- half-Heusler BiNiY(110), film 6.8 angstroms in thickness: DFT-PBEsol (remark: doubtful) work function 3.73 eV
- Al3PAs2 [Cc], neutral Al vacancy (site 2 of 3), 36-atom cell: DFT-PBEsol (remark: doubtful: the moment doesn't fit the electron count, so bands are partly filled on this k-mesh) computed widest gap near the Fermi level 1.008 eV, computed gap between filled and empty levels 0.000 eV